Task: estimate the HSE06 result for Co4Sb4Te3S in P1 (remark: doubtful: the average over energy may be far from the value at the Fermi level itself, and can even change the other way).
Answer: average DOS within approximately ±0.4 eV of the Fermi level 0.136 states/eV per atom